First-principles data

r²SCAN run on Mn₂Ir (space group Pnma, no. 62) finished: iridium electric field gradient (Vzz) = 10.5 ×10²¹ V/m², ηQ(Ir) = 0.36, absolute value of the nuclear quadrupole coupling constant of iridium = 207 MHz, highest ν_NQR(Ir) = 106 MHz
r2SCAN+rVV10 shifted to the HSE06 gap run on KHfCl14 (space group P1) finished: direct-transition absorption coefficient α(589 nm) = 8.1 per μm
r2SCAN + spin-orbit coupling run on Mg2Ga2S5 (space group P-3m1) finished: intrinsic thermopower at 900 K = -794 μV K⁻¹
r²SCAN run on TaN/In₂AsP(001) finished: interfacial energy = 0.95 J/m^2
r2SCAN+rVV10 run on La₇P₅S (space group Cmcm, no. 63) finished: sulfur electric field gradient (Vzz) = 1.47 ×10²¹ V/m², ηQ(S) = 0.68, absolute value of the nuclear quadrupole coupling constant of sulfur = 2.46 MHz, highest ν_NQR(S) = 1.32 MHz
r²SCAN run on NaZnPO₄ (space group P2₁/c, no. 14), 300 K finished: median heat-carrier MFP = 27 nm, thermal-conductivity-weighted median phonon lifetime = 9.7 ps
r2SCAN with HSE06 band edges run on PbUO₄ (space group Pbcm, no. 57), lead vacancy (remark: further charges may be stable) finished: E(0/+2) - E_VBM = 0.06 eV
r²SCAN run on La2Pt3AuAl4 (space group P-4m2), 197Au Mössbauer spectrum finished: gold quadrupole splitting Δ = 0.21 mm/s, gold electric field gradient (Vzz) = 1.93 ×10²¹ V/m², ηQ(Au) = 0.00
r²SCAN run on CuMnIO₆ (space group P4₂nm, no. 102) finished: Néel transition temperature = 249 K, magnetic transition temperature (MFA) = 366 K, Weiss temperature = -251 K, spin-wave bandwidth = 224 meV, largest spin-wave velocity = 18 km/s, lowest spin-wave speed c_min = 14 km/s
r²SCAN run on Rh₂IrInB (space group P4/mmm, no. 123) finished: boron electric field gradient (Vzz) = -0.35 ×10²¹ V/m²
r²SCAN run on Be₂(BO₃)F (space group R-3c, no. 167) finished: polaron effective mass mp* (holes) = 6.5 m0
r2SCAN+rVV10 run on CaLa₂SnO (space group P4/mmm, no. 123) finished: single-crystal elastic constant C11 = 122 GPa, single-crystal elastic constant C12 = 34.2 GPa, single-crystal elastic constant C13 = 52.8 GPa, single-crystal elastic constant C33 = 108 GPa, single-crystal elastic constant C44 = 47.6 GPa, single-crystal elastic constant C66 = 19.4 GPa
r²SCAN run on Zr3Ti4 (space group P63/m) finished: mean Bader effective charge QB of Ti = 0.28 e
vdW-DF-cx run on LaAuSb₂ (space group P4/nmm, no. 129) finished: P-wave velocity = 3.52 km/s, shear wave velocity = 1.84 km/s, Debye temperature = 207 K
r²SCAN run on LaIrZn (space group Pnma, no. 62), 193Ir Mössbauer effect finished: iridium quadrupole splitting Δ = -3.59 mm/s, iridium electric field gradient (Vzz) = -21.3 ×10²¹ V/m², ηQ(Ir) = 0.78
r²SCAN run on Ba₃In₂OsO₉ (space group Immm, no. 71), 189Os Mössbauer effect finished: eQV_zz(Os) = -8.98 mm/s, osmium electric field gradient (Vzz) = -12.6 ×10²¹ V/m², ηQ(Os) = 0.38
r2SCAN with HSE06 band edges run on ferroelectric LiNbO3 (space group R3c), Nb on Li's site, in the growth that favours it most (remark: further charges may be stable) finished: formation energy with the Fermi level at midgap = -4.63 eV
DD-RSH-CAM run on ordered GaSb₀.₅As₀.₅ (space group I-42d, no. 122), oxygen substitutional on antimony finished: E(−1/+1) - E_VBM = 0.29 eV, E_CBM - E(−1/+1) = 0.92 eV
r²SCAN run on AuZn2Ga (space group P21/m) finished: gold electric field gradient (Vzz) = 20.3 ×10²¹ V/m², ηQ(Au) = 0.64, absolute value of the nuclear quadrupole coupling constant of gold = 269 MHz, highest ν_NQR(Au) = 143 MHz
r²SCAN run on SrIrO₃ (space group Cmcm, no. 63) finished: iridium electric field gradient (Vzz) = 5.62 ×10²¹ V/m², ηQ(Ir) = 0.68
r2SCAN+rVV10 run on SrIr₄Bi₁₂ (space group Im-3, no. 204), 193Ir Mössbauer effect finished: iridium quadrupole splitting Δ = 0.12 mm/s
r²SCAN run on Ca₂Rh₄PtSb₃ (space group P-4m2, no. 115) finished: platinum electric field gradient (Vzz) = -2.24 ×10²¹ V/m², ηQ(Pt) = 0.00
HSE run on CaCr₄O₈ (space group R-3m, no. 166) finished: theoretical electronic band gap = 0.58 eV
r²SCAN run on VNi5Pt2 (space group Pbam) finished: platinum electric field gradient (Vzz) = -5.10 ×10²¹ V/m², ηQ(Pt) = 0.30
r²SCAN run on LaAu₄Zn₂ (space group I4/mmm, no. 139) finished: absolute value of the nuclear quadrupole coupling constant of gold = 195 MHz, highest ν_NQR(Au) = 100 MHz
r²SCAN run on ordered HgGe₀.₅Si₀.₅P₂ (space group I-4, no. 82) finished: silicon electric field gradient (Vzz) = -0.039 ×10²¹ V/m²
r2SCAN + spin-orbit coupling run on Sr2MnGaO5 (space group Fmmm) finished: m_orb(Mn) for M ∥ b = -0.002 Bohr magnetons
r2SCAN + spin-orbit coupling run on BaMg₃Sn₂ (space group C2/m, no. 12), n-type carriers (remark: The undoped crystal's own electrons and holes change the coefficient by 10 μV/K or more up to 10²¹ per cm³ at 300 K, up to 10²¹ at 600 K and up to 10²¹ at 900 K, and the second set's often at heavier doping and lower temperature too. Those values, of which some even have their sign reversed, hang on the overlap, and on giving electrons and holes the same relaxation time. r2SCAN can close a real gap. HSE06 gives these bands no gap) finished: Seebeck coefficient S at T = 600 K and doping concentration 1e+18 cm⁻³ = 19 μV K⁻¹, Seebeck coefficient S at T = 600 K and doping concentration 1e+19 cm⁻³ = 19 μV K⁻¹, Seebeck coefficient S at T = 600 K and doping concentration 1e+20 cm⁻³ = 18 μV K⁻¹, Seebeck coefficient S at T = 600 K and doping concentration 1e+21 cm⁻³ = -2 μV K⁻¹
r²SCAN run on CoZr₆Cl₁₅ (space group Im-3m, no. 229), 300 K finished: 4ph percentage of the scattering rate of heat-carrying modes = 7, wave-like tunneling share of κL in percent = 9
r²SCAN run on rhombohedral LaAlO₃, strontium-strontium pair (Sr_La–Sr_La) finished: E(−2/0) - E_VBM = -0.43 eV
r2SCAN+rVV10 run on BaIrSb (space group P213), 193Ir Mössbauer spectrum finished: iridium quadrupole splitting Δ = 3.78 mm/s, iridium electric field gradient (Vzz) = 24.5 ×10²¹ V/m², ηQ(Ir) = 0.00
r²SCAN run on SrIr₂Zn₉ (space group I4₁/amd, no. 141) finished: iridium electric field gradient (Vzz) = 15.0 ×10²¹ V/m², ηQ(Ir) = 0.65